{"compound": "B2 ruthenium monosilicide", "system": "+1.12% shear strain between [110] and [001]", "method": "HISS", "lowest optical phonon at the zone centre (negative if imaginary) [cm⁻¹]": 218.8}
{"compound": "TeAsF", "space_group": "P3m1", "method": "HSE06+D3", "lowest optical phonon at the zone centre (negative if imaginary) [cm⁻¹]": -55.22}
{"compound": "Pt7Ni", "space_group": "Fm-3m", "system": "+2% biaxial strain in the (001) plane, other dimensions held", "method": "MEAM (force field)", "lowest optical phonon at the zone centre (negative if imaginary) [cm⁻¹]": 76.22}
{"compound": "SrAu2InSn", "space_group": "Imm2", "method": "r2SCAN", "lowest optical phonon at the zone centre (negative if imaginary) [cm⁻¹]": 22.19}
{"compound": "La2AgIn3", "space_group": "P3m1", "system": "at 6 GPa", "method": "PET-MAD-S 1.6 (machine-learned potential)", "lowest optical phonon at the zone centre (negative if imaginary) [cm⁻¹]": 79.71}
{"compound": "germanium diselenide", "space_group": "P63mc", "system": "-4.5% biaxial strain in the (0001) plane", "method": "rVV10", "lowest optical phonon at the zone centre (negative if imaginary) [cm⁻¹]": 21.62}
{"compound": "Pt2Cu2InSn", "space_group": "I4mm", "method": "PBEsol", "lowest optical phonon at the zone centre (negative if imaginary) [cm⁻¹]": 76.78}
{"compound": "chromium monoboride", "space_group": "Cmcm", "system": "+0.75% shear strain between [001] and [010]", "method": "r2SCAN", "lowest optical phonon at the zone centre (negative if imaginary) [cm⁻¹]": 287.6}
{"compound": "Ga4Al4P3As5", "space_group": "Cm", "system": "on the lattice of In4Al4P3As5", "method": "MACE-MPA-0 (machine-learned potential)", "lowest optical phonon at the zone centre (negative if imaginary) [cm⁻¹]": 58.66}
{"compound": "tetragonal YNbO4", "space_group": "I41/a", "system": "+1.5% uniaxial strain along [001], other dimensions held", "method": "r2SCAN+D3(BJ)", "lowest optical phonon at the zone centre (negative if imaginary) [cm⁻¹]": 106.3, "mean electronic relative permittivity": 4.403, "long-wavelength refractive index (mean over directions)": 2.098, "birefringence (extraordinary less ordinary index)": -0.061}
{"compound": "Pt8AgAu", "space_group": "P2/m", "method": "r2SCAN", "lowest optical phonon at the zone centre (negative if imaginary) [cm⁻¹]": 31.70}
{"compound": "InAl3PSb3", "space_group": "Pmm2", "method": "PET-OMat-S (machine-learned potential)", "lowest optical phonon at the zone centre (negative if imaginary) [cm⁻¹]": 42.69}
{"compound": "Sn2TeSe6", "space_group": "C2/m", "method": "rVV10", "lowest optical phonon at the zone centre (negative if imaginary) [cm⁻¹]": 43.29}
{"compound": "Ni6Cu2C", "space_group": "Fm-3m", "method": "PET-OMat-S (machine-learned potential)", "lowest optical phonon at the zone centre (negative if imaginary) [cm⁻¹]": 102.8}
{"compound": "La2InCuSi2", "space_group": "P-6m2", "method": "PBEsol", "lowest optical phonon at the zone centre (negative if imaginary) [cm⁻¹]": -98.97}
{"compound": "WO3", "space_group": "Pbcn", "method": "HSE06", "lowest optical phonon at the zone centre (negative if imaginary) [cm⁻¹]": 44.40}
{"compound": "Na4Be4AsP3", "space_group": "I4mm", "method": "PBEsol", "lowest optical phonon at the zone centre (negative if imaginary) [cm⁻¹]": 134.8, "mean electronic relative permittivity": 7.750, "long-wavelength refractive index (mean over directions)": 2.784}
{"compound": "Cs2GeCl5I", "space_group": "I4mm", "system": "+1.5% biaxial strain in the (110) plane", "method": "r2SCAN+D3(BJ)", "lowest optical phonon at the zone centre (negative if imaginary) [cm⁻¹]": 37.44, "mean electronic relative permittivity": 3.120, "long-wavelength refractive index (mean over directions)": 1.766}
{"compound": "ScPdSi", "space_group": "P63/mmc", "method": "PET-MAD-S 1.6 (machine-learned potential)", "lowest optical phonon at the zone centre (negative if imaginary) [cm⁻¹]": -92.36}
{"compound": "HfAuCu4", "space_group": "F-43m", "system": "+2% biaxial strain in the (001) plane", "method": "PET-OMat-S (machine-learned potential)", "lowest optical phonon at the zone centre (negative if imaginary) [cm⁻¹]": 87.84}
{"compound": "Fr2CdH4", "space_group": "I4/mmm", "method": "PET-MAD-S 1.6+D3(BJ) (machine-learned potential)", "remark": "doubtful: it relaxed to a cell whose proportions differ from the given one's by over 8%", "lowest optical phonon at the zone centre (negative if imaginary) [cm⁻¹]": -60.92}
{"compound": "Be2Zn3Se4Te", "space_group": "R3m", "method": "PBEsol", "lowest optical phonon at the zone centre (negative if imaginary) [cm⁻¹]": 39.59, "mean electronic relative permittivity": 7.150, "mean lattice thermal conductivity at 300 K [W/(m K)]": 16.03, "lattice thermal conductivity across the c axis at 300 K [W/(m K)]": 18.49, "mean lattice thermal conductivity at 300 K with a single isotope of each element [W/(m K)]": 17.21, "long-wavelength refractive index (mean over directions)": 2.674}
{"compound": "Y4Au3Li", "space_group": "P4/mmm", "system": "-2.4% biaxial strain in the (001) plane", "method": "PET-OMat-S (machine-learned potential)", "lowest optical phonon at the zone centre (negative if imaginary) [cm⁻¹]": 36.01}
{"compound": "KBiO2", "space_group": "C2/c", "system": "+1% biaxial strain in the (010) plane", "method": "r2SCAN", "lowest optical phonon at the zone centre (negative if imaginary) [cm⁻¹]": 67.04, "mean electronic relative permittivity": 3.941, "long-wavelength refractive index (mean over directions)": 1.985}
{"compound": "Zn3CdS4", "space_group": "P-43m", "method": "r2SCAN", "lowest optical phonon at the zone centre (negative if imaginary) [cm⁻¹]": 71.42, "mean electronic relative permittivity": 5.468, "long-wavelength refractive index (mean over directions)": 2.338, "birefringence (extraordinary less ordinary index)": 0.000}
{"compound": "Cd3ZnTe4", "space_group": "Pmm2", "method": "PBEsol", "lowest optical phonon at the zone centre (negative if imaginary) [cm⁻¹]": 32.36}
{"compound": "BaPt4Cd", "space_group": "F-43m", "method": "LDA", "lowest optical phonon at the zone centre (negative if imaginary) [cm⁻¹]": 63.40}
{"compound": "YScAg4", "space_group": "C2/m", "system": "+1% biaxial strain in the (010) plane", "method": "r2SCAN", "lowest optical phonon at the zone centre (negative if imaginary) [cm⁻¹]": 75.14}
{"compound": "Na2TeO4", "space_group": "I-42m", "method": "r2SCAN", "lowest optical phonon at the zone centre (negative if imaginary) [cm⁻¹]": 118.8, "mean electronic relative permittivity": 2.245, "long-wavelength refractive index (mean over directions)": 1.498, "birefringence (extraordinary less ordinary index)": 0.012}
{"compound": "CdSnS2", "space_group": "Amm2", "method": "LDA", "lowest optical phonon at the zone centre (negative if imaginary) [cm⁻¹]": 42.50}
{"compound": "Ca2La4CoNi3", "space_group": "Cm", "system": "+2% biaxial strain in the (001) plane, other dimensions held", "method": "PBEsol", "lowest optical phonon at the zone centre (negative if imaginary) [cm⁻¹]": 51.26}
{"compound": "Mg2PbGePAs3", "space_group": "P1", "system": "on the lattice of Mg2SnPbPAs3", "method": "HSE06", "lowest optical phonon at the zone centre (negative if imaginary) [cm⁻¹]": 69.33}